Computed values

| formula | symmetry | case | method | N(E) within ~0.2 eV of EF [states/eV per atom] |
|---|---|---|---|---|
| RhIrGe4 | I41/amd | (010) slab, 8.3 Å film | HSE06 hybrid DFT | 0.339 |